Computed values

Crystal & Symmetry & Method & Remark & Result \\
\hline
CuCrSbO₆ & P4₂nm, no. 102 & r²SCAN & - & mean Cu spin magnetic moment including the spin polarization it induces 1.75 Bohr magnetons; mean Cr spin magnetic moment including the spin polarization it induces 1.76 Bohr magnetons \\
HfCrAl & Imma, no. 74 & r²SCAN & With all its spins parallel, the crystal lies 251 meV per spin above this order in r2SCAN, which is far more than in the model. So its spins don't follow the model, and none of these values can be relied on & mean Cr spin magnetic moment including the spin polarization it induces 11.89 Bohr magnetons \\
KNa4Ag3F12 & Im-3 & r²SCAN & - & mean Ag spin magnetic moment including the spin polarization it induces 0.66 Bohr magnetons \\
BaCa₂VF₈ & P2/m, no. 10 & r2SCAN+U & - & mean V spin magnetic moment including the spin polarization it induces 3 Bohr magnetons \\
RbVOF3 & Pbam & r2SCAN+U & - & mean V spin magnetic moment including the spin polarization it induces 1 Bohr magnetons \\
BiMnO(AsO₄) & P1̄, no. 2 & r2SCAN+U & - & mean Mn spin magnetic moment including the spin polarization it induces 5 Bohr magnetons \\
SrAg₂MnV₂O₈ & C2/c, no. 15 & r2SCAN+U & - & mean Mn spin magnetic moment including the spin polarization it induces 5 Bohr magnetons \\
inverse trirutile V₂WO₆ & - & r2SCAN+U & - & mean V spin magnetic moment including the spin polarization it induces 2 Bohr magnetons \\
Sm2Mo2O7 & I41/a & r2SCAN+U & - & mean Mo spin magnetic moment including the spin polarization it induces 2 Bohr magnetons \\
C10H22MnN4O16P4 & P-1 & r2SCAN+U+rVV10 & - & mean Mn spin magnetic moment including the spin polarization it induces 5 Bohr magnetons \\
In4VCl6 & P4/mnc & r2SCAN+U+rVV10 & - & mean V spin magnetic moment including the spin polarization it induces 3 Bohr magnetons \\
Cs₃MnF₇ & P4/mbm, no. 127 & r2SCAN+U & - & mean Mn spin magnetic moment including the spin polarization it induces 3 Bohr magnetons \\
ZnMnF6 & R-3 & r2SCAN+U & - & mean Mn spin magnetic moment including the spin polarization it induces 3 Bohr magnetons \\
Rb₂BaFeO₄ & I4̄, no. 82 & r2SCAN+U & - & mean Fe spin magnetic moment including the spin polarization it induces 4 Bohr magnetons \\
SrReF₆ & Fm3̄m, no. 225 & r²SCAN & - & mean Re spin magnetic moment including the spin polarization it induces 3 Bohr magnetons \\
RbTiVS₄ & Cm, no. 8 & r²SCAN & - & mean V spin magnetic moment including the spin polarization it induces 2 Bohr magnetons \\
SrCuP₂O₇ & P2₁/c, no. 14 & r2SCAN+U & - & mean Cu spin magnetic moment including the spin polarization it induces 1 Bohr magnetons \\
Rb₂AgGdCl₆ & Fm3̄m, no. 225 & r2SCAN+rVV10 & - & mean Gd spin magnetic moment including the spin polarization it induces 7 Bohr magnetons \\
szmikite (MnSO₄·H₂O) & - & r2SCAN+U & - & mean Mn spin magnetic moment including the spin polarization it induces 5 Bohr magnetons \\
TaV₂Ga & P4/mmm, no. 123 & r²SCAN & With all its spins parallel, the crystal lies 76 meV per spin above this order in r2SCAN, which is far less than in the model. So its spins don't follow the model, and none of these values can be relied on & mean V spin magnetic moment including the spin polarization it induces 1.56 Bohr magnetons \\
AgNiPtO₄ & Imma, no. 74 & r²SCAN & - & mean Ni spin magnetic moment including the spin polarization it induces 1 Bohr magnetons \\
EuC2O2N2 & R3c & r2SCAN+U & - & mean Eu spin magnetic moment including the spin polarization it induces 6.99 Bohr magnetons \\
Sc2VMoO6 & R3 & r2SCAN+U & - & mean V spin magnetic moment including the spin polarization it induces 2 Bohr magnetons; mean Mo spin magnetic moment including the spin polarization it induces 3 Bohr magnetons \\
Cs₃LiCd₂F₉ & P3̄m1, no. 164 & r²SCAN & - & mean Cd spin magnetic moment including the spin polarization it induces 0.15 Bohr magnetons \\
TiHg & P4/mmm, no. 123 & r²SCAN & - & mean Ti spin magnetic moment including the spin polarization it induces 1.2 Bohr magnetons \\
Li2FeSi4O10 & P-1 & r2SCAN+U & - & mean Fe spin magnetic moment including the spin polarization it induces 4 Bohr magnetons \\
Li4MoBr6F & F-43m & r2SCAN+U+rVV10 & - & mean Mo spin magnetic moment including the spin polarization it induces 3 Bohr magnetons \\
Lu₂MnS₄ thiospinel & - & r²SCAN & - & mean Mn spin magnetic moment including the spin polarization it induces 5 Bohr magnetons \\
GdC₆N₉ & Cmcm, no. 63 & r²SCAN & - & mean Gd spin magnetic moment including the spin polarization it induces 7 Bohr magnetons \\
Ba₂Mn(HPO₄)₂(H₂PO₄)₂ & P2₁/c, no. 14 & r2SCAN+U & - & mean Mn spin magnetic moment including the spin polarization it induces 5 Bohr magnetons \\
VPO4 & Pnma & r2SCAN+U & - & mean V spin magnetic moment including the spin polarization it induces 2 Bohr magnetons \\
EuNiGe3 & I4mm & r2SCAN+U & - & mean Eu spin magnetic moment including the spin polarization it induces 6.97 Bohr magnetons \\